| Compound | Symmetry | Functional | Formation energy per atom [eV atom⁻¹] | observed |
|---|---|---|---|---|
| FeAl | P4/mmm | DFT-r2SCAN | -0.2 | FeAl (B2, Pm-3m): formation enthalpy = -50 kJ/mol |
| Sc2TiAl6 | I41/amd | DFT-r2SCAN | -0.5 | - |
| Sc4Zr9S24 | C2/m | DFT-r2SCAN | -1.9 | - |
| InSnI3 | Pnma | r2SCAN+rVV10 | -0.5 | - |
| Ta3V2BeSi3 | P63/mcm | DFT (LDA) | -0.6 | - |
| KScOF2 | P4/mmm | DFT-r2SCAN | -3.6 | - |
| η-Hf3N2 | R-3m | DFT-r2SCAN | -1.6 | - |
| Ba2Gd3Bi3TeO13 | C2/m | DFT-r2SCAN | -2.4 | - |
| Li5AgAs2 | I-42d | r2SCAN+rVV10 | -0.7 | - |
| ThPo2 | P-3m1 | r2SCAN+U+rVV10 | -1.0 | - |
| CeAl2N3 | Cmc21 | r2SCANh | -1.6 | - |
| SrPb2TeSe2 | P-3m1 | r2SCAN+rVV10 | -1.2 | - |
| C15 HfW2 | Fd-3m | DFT-r2SCAN | -0.2 | - |
| NiPt2Sn3 | P63/mmc | DFT-r2SCAN | -0.5 | - |
| Mn2Co8Ir10B | R-3m | DFT-r2SCAN | 0.0 | - |
| AgS | Cmcm | r2SCAN+rVV10 | 0.0 | - |
| Ba8Ru7O24 | P-3m1 | DFT-r2SCAN | -2.1 | - |
| SrZn4 | I4/mmm | DFT-r2SCAN | -0.2 | - |
| Zr3TeO8 | P1 | DFT-r2SCAN | -3.0 | - |
| BaIr4Bi12 | Im-3 | r2SCAN+rVV10 | -0.2 | - |
| Lu2O2S | P63/mmc | DFT-r2SCAN | -3.5 | - |
| Ba27O26Te | Fm-3m | PBE0 | -2.5 | - |
| silver tetrathiotungstate | I-42m | HSE06+D3 | -0.2 | - |
| palladium(IV) oxide | Pnma | r2SCAN+rVV10 | -0.5 | - |